crystal & case & theory & remark & result \\
\hline
amorphous SiO$_2$ film surface with an areal OH density of 4.1/nm² & reaction O-H* + Ru(EtCp)2 → O-Ru(EtCp)* + EtCpH (Ru(EtCp)2 = bis(ethylcyclopentadienyl)ruthenium) at a full inhibitor layer of 1,3-diisopropylimidazol-2-ylidene (bound by IiPr + H* → C9H17N2*; 0.7 per nm²), 1.45 nm² periodic slab, gas held at 10 Pa & transition-state theory on r²SCAN+rVV10 & not checked against measurements; one patch of a glass that a learned potential made; the slab has a lower form; with estimated vibrations & log10 of the rate constant of desorption of the gaseous product in s⁻¹ (250 °C) -1.7; log10 of the forward rate per site in s⁻¹, ignoring the reverse reaction (250 °C) -9.8 \\
amorphous Si$_3$N$_4$ with 4.3 NH$_2$ and 4.3 NH per 100 Å² of surface & reaction N-H* + SiH3Me → N-SiH2Me* + H2 (SiH3Me = methylsilane), 1.16 nm² periodic slab, gas held at 10 Pa & transition-state theory on rev-vdW-DF2//r²SCAN+rVV10 & not checked against measurements; its edge-sharing tetrahedra may be unusually reactive; one patch of a glass that a learned potential made; the slab has a lower form & log10 of the rate constant of desorption of the gaseous product in s⁻¹ (250 °C) 12.7 \\
amorphous Al$_2$O$_3$ film surface with an areal OH density of 7.2/nm² & reaction Ru(dmbd)(CO)3 → Ru(dmbd)(CO)2* + CO (Ru(dmbd)(CO)3 = tricarbonyl(2,3-dimethylbutadiene)ruthenium), 1.11 nm² periodic slab, gas held at 10 Pa & transition-state theory on ωB97M-V//r²SCAN+rVV10 & not checked against measurements; one patch of a glass that a learned potential made; the slab has a lower form & log10 of the rate constant of desorption of the gaseous product in s⁻¹ (250 °C) 12.9 \\